compound & space group & method & remark & result \\
\hline
ruthenium dioxide & Pbcn & r2SCAN meta-GGA & - & plasmonic quality −ε1/ε2 at 633 nm 0.51; sunlight absorbed by an opaque piece 52 %; daylight through a 10 nm film 58 %; width of hyperbolic range 0.00 eV; mean interband ε2 from 800 to 2500 nm 30 \\
Pd$_6$RhSr$_{12}$ & R$\bar{3}$ & r2SCAN meta-GGA & - & nearest neighbours (Sr–Rh) 2.90 Å; nearest neighbours (Sr–Pd) 2.99 Å \\
Na$_4$Mn$_2$P$_2$O$_7$F$_6$ & P2/c & r2SCAN+U shifted to the HSE06 gap & - & refractive index at 589 nm (along b) 1.55; refractive index at 589 nm (at 61° from a) 1.55; refractive index at 589 nm (at 21° from c) 1.63 \\
cuspidine-type Ga$_2$La$_4$O$_9$ & - & r2SCAN meta-GGA & - & electron mass (at 2° from a) 0.56 m_e; electron mass (along b) 0.57 m_e; electron mass (at 2° from the normal to the ab plane) 0.58 m_e \\
Li2Mg2RuPdSn2 & P-4m2 & r2SCAN meta-GGA & - & reflectance (450 nm) 33 %; reflectance (550 nm) 42 %; reflectance (633 nm) 57 %; reflectance (650 nm) 59 % \\
RuNi$_2$Nb$_2$ & P4/mbm & r2SCAN meta-GGA & metallic, and in good metals electrons carry most of the heat & bulk over shear modulus 2.71; longitudinal sound speed 6.09 km/s; transverse sound speed 3.03 km/s; mean sound speed 3.40 km/s; Debye temperature 419 K; minimum lattice thermal conductivity 1.2 W/(m K) \\
PtY$_4$Te$_2$S & P2/m & r2SCAN+rVV10 & - & colour CIELAB (L*) 57; colour CIELAB (a*) 1; colour CIELAB (b*) -4; colour CIELAB (C*) 4 \\
CuRhZr$_2$ & P2$_1$/m & r2SCAN meta-GGA & - & resistivity times mean free path along worst axis 22.2 ×10⁻¹⁶ Ω m² \\
BiPdSr & P$\bar{6}$m2 & r2SCAN+rVV10 & - & resistivity times mean free path along worst axis 20.0 ×10⁻¹⁶ Ω m² \\
AlFeNi$_2$ & I4/mmm & r2SCAN meta-GGA & - & site moments (Ni) 0.52 μB; site moments (Fe) 3.08 μB; site moments (Al) -0.03 μB \\
In$_2$Ba$_6$O & P2$_1$/c & r2SCAN meta-GGA & - & magnetisation 0.029 T; spin polarisation at Fermi level 7 % \\
DyBi & Fm-3m & r2SCAN+rVV10 & - & volume 31 Å³ per atom \\
BaEuHgTe₃ & Cmcm, #63 & r2SCAN+rVV10 & - & states at the Fermi level per eV per atom of its element (Ba 5d) 0.008; states at the Fermi level per eV per atom of its element (Eu 5d) 0.004; states at the Fermi level per eV per atom of its element (Eu 4f) 0.74; states at the Fermi level per eV per atom of its element (Hg 5d) 0.00; states at the Fermi level per eV per atom of its element (Te 5s) 0.001; states at the Fermi level per eV per atom of its element (Te 5p) 0.010 \\
Mn$_2$La$_2$BaO$_7$ & I4/mmm & r2SCAN+U & - & wavelength (dip in reflectance) 580 nm; reflectance (dip in reflectance) 7 % \\
BiMn$_6$O$_{12}$P & F$\bar{4}$3m & r2SCAN+U & - & formation energy -2.1 eV per atom \\
Al$_3$Co$_2$La$_5$ & Cmcm & r2SCAN meta-GGA & - & width of hyperbolic range 0.00 eV; mean interband ε2 from 800 to 2500 nm 41 \\